First-principles data

Crystal & Space group & System & Functional & Remark & top zone-centre optical mode [cm⁻¹] \\
\hline
Co4PdPt3 & I4/mmm & - & DFT (r2SCAN) & without LO-TO splitting & 246 \\
ordered Ga0.6Al0.4P0.6Sb0.4 & Imm2 & (001)-plane biaxial strain: -3% & PET-OMat-S (machine-learned potential) & without LO-TO splitting & 416 \\
CaPtAl2 & R3m & - & PET-OMat-S (machine-learned potential) & without LO-TO splitting & 337 \\
NiLa3O & Pm-3m & - & hybrid DFT (HSE06) & without LO-TO splitting & 392 \\
Ba4As2HBr & R-3m & +3% biaxial strain in the (0001) plane, other dimensions held & DFT-PBEsol & without LO-TO splitting & 542 \\
ordered Zn0.5Cd0.5GeAs2 & I-4 & - & DFT (r2SCAN) & without LO-TO splitting & 267 \\
BaMgIn2 & Fm-3m & - & DFT (LDA) & without LO-TO splitting & 140 \\
Al3As2Sb & P3m1 & - & PET-MAD-S 1.6 (machine-learned potential) & without LO-TO splitting & 377 \\
LaRh2B2C & I4/mmm & on the lattice of LaRh2B2N & MACE-MPA-0 (machine-learned potential) & without LO-TO splitting & 1250 \\
HfZrV10 & C2/m & -0.8% biaxial strain in the (001) plane & MACE-MPA-0 (machine-learned potential) & without LO-TO splitting & 251 \\
Y2ZnIn & Fm-3m & biaxially strained by +1.5% in the (110) plane, cell otherwise fixed & DFT-PBEsol & without LO-TO splitting & 151 \\
NaBr3 & P-1 & - & DFT-PBEsol & doubtful: it relaxed to a cell whose proportions differ from the given one's by over 8%; without LO-TO splitting & 192 \\